According to GGA-PBE, a B20 CoGe(001) slab (11.6 Å film) has a specific surface energy of 1.29 J m-2.
According to GGA-PBE, a Mg3Zn2O5(100) slab (No. 12) (4.3 Å film) (remark: doubtful: it includes the strain energy of another functional's geometry) has a specific surface energy of 2.59 J m-2.
At the PET-OMAD-S (machine-learned potential) level, an Al4AsSb3(11-20) slab (No. 160) (10.7 Å film) shows a specific surface energy of 0.60 J m-2.
At the MACE-MPA-0 (machine-learned potential) level, a hexagonal La2O3(0001) slab (No. 164) (12.4 Å film) shows a specific surface energy of 0.66 J m-2.
According to SevenNet-0 (machine-learned potential), a Mn2SbBi(11-20) slab (No. 187) (8.4 Å film) has a specific surface energy of 0.70 J m-2.
At the DFT-LDA level, a (110) slab of orthorhombic tridymite (SiO2) (No. 20) (13.2 Å film) (remark: doubtful: it includes the strain energy of another functional's geometry) shows a specific surface energy of 1.92 J m-2. When SiO2 (amorphous) is measured, the mean surface energy is 0.259 J/m² (296 K, surface enthalpy, dried precipitated silica gel, heat of solution calorimetry).
At the WC level, the (110) surface of rock-salt ZrN (Fm-3m) (6.4 Å film) (remark: doubtful: it includes the strain energy of another functional's geometry) shows a specific surface energy of 2.94 J m-2.
According to GGA-PBEsol, a W3Mo2(001) slab (No. 12) (14.9 Å film) has a specific surface energy of 3.67 J m-2.
According to GGA-PBEsol, a Mo3InTe3(0001) slab (No. 176) (11.5 Å film) (remark: doubtful: it includes the strain energy of another functional's geometry) has a specific surface energy of 0.90 J m-2.
At the GGA-PBE level, a GaBAs2(11-20) slab (No. 160) (7.5 Å film) shows a specific surface energy of 0.42 J m-2.
At the PET-OMAD-S (machine-learned potential) level, a GaP(0001) slab (No. 166) (6.4 Å film) shows a specific surface energy of 0.98 J m-2. When GaP (zinc-blende, F-43m) is measured, the surface energy is 1.9 J/m² ((110) face).
According to DFT-LDA, an In2GaP2As(010) slab (No. 44) (12.3 Å film) (remark: doubtful: it includes the strain energy of another functional's geometry) has a specific surface energy of 0.80 J m-2.
According to GGA-PBEsol, a L12 ScPd3(111) slab (6.8 Å film) has a specific surface energy of 1.77 J m-2.
According to GGA-PBE, the (110) surface of CuSn4 (Ccce) (8.5 Å film) has a specific surface energy of 0.39 J m-2.
At the GGA-PBEsol level, a Mn3Pt(0001) slab (No. 194) (7.9 Å film) (remark: doubtful: it includes the strain energy of another functional's geometry) shows a specific surface energy of 2.87 J m-2.
At the SevenNet-0 (machine-learned potential) level, the (001) surface of alpha-MoSi2 (I4/mmm) (7.8 Å film) shows a specific surface energy of 1.23 J m-2.
According to PBE+D3(BJ), a GaAlSb2(010) slab (No. 26) (7.6 Å film) (remark: doubtful: it includes the strain energy of another functional's geometry) has a specific surface energy of 0.68 J m-2.
At the GGA-PBE level, the (100) surface of PdAuSn8 (C222) (6.6 Å film) shows a specific surface energy of 0.39 J m-2.
According to PET-MAD-S 1.6 (machine-learned potential), a Ti2CN(110) slab (No. 123) (8.5 Å film) has a specific surface energy of 1.61 J m-2.
At the MACE-MPA-0 (machine-learned potential) level, a NbMo2(10-10) slab (No. 164) (7.7 Å film) shows a specific surface energy of 3.01 J m-2.
At the PET-OMat-S (machine-learned potential) level, a SnCd2Te3(100) slab (No. 139) (8.8 Å film) shows a specific surface energy of 0.15 J m-2.
At the PET-OMAD-S (machine-learned potential) level, a Cu2TlSe2(101) slab (No. 139) (7.3 Å film) shows a specific surface energy of 0.35 J m-2.
At the GGA-PBEsol level, a NbC(10-10) slab (No. 194) (8.0 Å film) shows a specific surface energy of 2.86 J m-2. Experimentally, NbC (Fm-3m) has a mean surface energy of 2.35 J/m².
At the r2SCAN meta-GGA level, a CoNiGeSi(010) slab (No. 31) (10.5 Å film) (remark: doubtful: it includes the strain energy of another functional's geometry) shows a specific surface energy of 2.33 J m-2.
At the revPBE level, a Cu2Sb(100) slab (No. 129) (4.0 Å film) (remark: doubtful: it includes the strain energy of another functional's geometry) shows a specific surface energy of 0.53 J m-2.
According to DFT-LDA, a ScGaN2(11-20) slab (No. 166) (6.2 Å film) has a specific surface energy of 2.35 J m-2.
According to DFT-LDA, an AuAg3(001) slab (No. 12) (4.9 Å film) has a specific surface energy of 1.31 J m-2.
At the r2SCAN meta-GGA level, the (10-10) surface of Ta2N (P-31m) (4.6 Å film) (remark: doubtful: it includes the strain energy of another functional's geometry) shows a specific surface energy of 2.91 J m-2.
At the GGA-PBEsol level, a WMoSi4(110) slab (No. 123) (6.8 Å film) shows a specific surface energy of 2.47 J m-2.
At the revPBE+D3(BJ) level, a CuPt-ordered GaAlAs2(11-20) slab (6.0 Å film) (remark: doubtful: it includes the strain energy of another functional's geometry) shows a specific surface energy of 1.06 J m-2.
At the GGA-PBEsol level, a Ca2P(10-11) slab (No. 166) (7.1 Å film) shows a specific surface energy of 0.57 J m-2.
At the GGA-PBE level, a TaMnSi4(100) slab (No. 12) (15.6 Å film) shows a specific surface energy of 1.49 J m-2.